{"compound": "α-cristobalite SiO2(101) with 4.9 single silanols per nm²", "system": "reaction O-H* + VO(OiPr)3 → O-VO(OiPr)2* + iPrOH (first ligand exchange), 1.63 nm² cell", "method": "ωB97M-V//r2SCAN+rVV10", "remark": "r2SCAN+rVV10 missed its lab check on barriers", "forward reaction barrier from the adsorbed state [eV]": 0.84, "TS energy vs. separated reactants [eV]": -0.59, "energy barrier of the reverse surface reaction, from adsorbed products [eV]": 0.17, "overall activation energy, largest rise from any state to a later one, with desorption included [eV]": 0.84}